Calculated properties

- Sn2TiS3Se3 (No. 156), neutral selenium on the sulfur site (SeS) (site 2 of 3), 36-atom cell: DFT (PBEsol) calculated E_LUMO − E_HOMO 0.183 eV
- ordered Hf0.5Ti0.5O2 (No. 113), neutral fluorine interstitial (F_i), 24-atom cell: r2SCAN meta-GGA calculated E_LUMO − E_HOMO 1.661 eV